First-principles data

ordered LaNi2Sn0.5Ge1.5 in P-4m2 was studied in r²SCAN, where its incompressibility equals 116 GPa.
Within r²SCAN, Y2ZnAl3 in Fmmm is found to have an incompressibility of 76 GPa.
Within r²SCAN, Ca2CuRhN2 in Pmmm is found to have an incompressibility of 109 GPa.
Within r²SCAN, Bi2GeO5 in C2/c is found to have an incompressibility of 51 GPa.
C8H9NOS in P-1 was studied in r2SCAN+rVV10, where its incompressibility equals 12 GPa.
Within r²SCAN, CaNiGeSi2 in I4mm is found to have an incompressibility of 98 GPa.
Rb2TeSe2 in Cmc2_1 was studied in r2SCAN+rVV10, where its incompressibility equals 18 GPa.
Ta2NbZn in P2_1/m was studied in r²SCAN, where its incompressibility equals 170 GPa.
Within r²SCAN, BaPb2IF5 in P4/nmm is found to have an incompressibility of 39 GPa.
Within r2SCAN+rVV10, C9H18N4O6 in P1 is found to have an incompressibility of 21 GPa.
orthorhombic PtSi was studied in r²SCAN, where its incompressibility equals 189 GPa.
Within r2SCAN+rVV10, Sr3LaSe4 in Cmmm is found to have an incompressibility of 53 GPa.
Within r²SCAN, Nb5Pt3O in P6_3/mcm is found to have an incompressibility of 247 GPa.
Tl2SnAs2S6 in P-3 was studied in r2SCAN+rVV10, where its incompressibility equals 37 GPa.
Within r²SCAN, ordered Pt2Ge0.5Si0.5 in P4/mmm is found to have an incompressibility of 210 GPa.
Within r²SCAN, La2In3Ge3 in Pmmm is found to have an incompressibility of 63 GPa.